Computed values

K2BaCd2Te4 (C2/m), (010) face, thickness t = 6.9 Å | HSE06 (remark: doubtful: it includes the strain energy of another functional's geometry) | E_surf 0.4 J/m2
Fr2NaAlCl6 (Fm-3m), (110) surface, 10.9 Å film | PBEsol | E_surf 0.2 J/m2
ZrNi4P2 (P42/mnm), (001) surface, 8.9 Å film | LDA (remark: doubtful: it includes the strain energy of another functional's geometry) | E_surf 2.5 J/m2
Sr2Au3Al6 (P-62m), (10-10) face, thickness t = 13.7 Å | r²SCAN+SOC (remark: doubtful: it includes the strain energy of another functional's geometry) | E_surf 1.0 J/m2
Au4InGa2 (R-3m), (10-11) face, thickness t = 3.6 Å | r²SCAN+SOC (remark: doubtful: it includes the strain energy of another functional's geometry) | E_surf 0.6 J/m2
TiNbMo2N4 (P-6m2), (11-20) face, thickness t = 5.7 Å | r2SCAN | E_surf 2.5 J/m2
Li2ZnGeO4 (lithium zinc orthogermanate) (Pmn2_1), (010) face, thickness t = 11.0 Å | PBEsol | E_surf 0.5 J/m2
V8Mo4Cr (C2/m), (110) surface, 7.6 Å film | PBEsol | E_surf 3.3 J/m2